First-principles data

DFT-r2SCAN run on TaCu (#187) finished: density of states within about 0.2 eV of the Fermi level = 0.582 states/eV per atom, mean Fermi velocity = 5.114 10⁵ m/s
DFT-PBE run on Lu2Ni12P7 (#174) finished: volume = 12.2 Å³ per atom
DFT-PBEsol run on Ga2S2Te (#109), +2.4% biaxial strain in the (001) plane (remark: without LO-TO splitting) finished: highest zone-center phonon frequency = 370 cm⁻¹
PET-OMAD-S+D3(BJ) (machine-learned potential) run on chalcopyrite AgAlSe2 (#122) (remark: without LO-TO splitting) finished: highest zone-center phonon frequency = 363 cm⁻¹
DFT (LDA) run on SrCaRu2O6 (#121), -1% uniaxial strain along [100] finished: density of states within about 0.2 eV of the Fermi level = 0.863 states/eV per atom, energy relative to the unstrained cell = 0.632 meV/atom, uniaxial stress, positive in tension = -1.358 GPa
DFT-PBEsol run on Al2Sn2O7 (C2/m) (remark: doubtful: it relaxed to a cell whose proportions differ from the given one's by over 8%) finished: mean electron effective mass = 0.28 electron masses
DFT-PBE run on 4H-ZnS finished: calculated band gap = 2.04 eV [experiment: band gap 3.85 eV (4H)]
SCAN run on SnSi4C3Ge2 (#119) finished: density of states within about 0.2 eV of the Fermi level = 0.107 states/eV per atom